{"compound": "(110)-oriented GaMgNiRu surface", "space_group": "F-43m", "system": "d_slab = 10.5 Å", "method": "PBEsol", "remark": "doubtful", "average DOS within approximately ±0.2 eV of the Fermi level [states/eV per atom]": 0.684}